First-principles data

## RhCa2LiN2 in Pmmm
r²SCAN results
ratio of the highest to the lowest resistivity by direction in r2SCAN: 73.60
phonon-limited resistivity at 77 K by Ziman's formula in r2SCAN: 0.65 μΩ cm
rise of the phonon-limited resistivity with temperature at 300 K: 0.449 % per K
Drude lifetime of the electrons at 300 K in r2SCAN: 41.9 fs
plasma energy in r2SCAN: 4.21 eV
resistivity at 300 K of a square wire 8 nm wide in r2SCAN: 3.4 μΩ cm